First-principles data

When Cd4S6SeZn3 in R3m, rhombohedral (at 1 GPa) is calculated with PBEsol, the average volume per atom is 22.4 Å3/atom. We ran LAK on Au2CaGeS4 in I222, orthorhombic and found that its me* is 0.34 mₑ.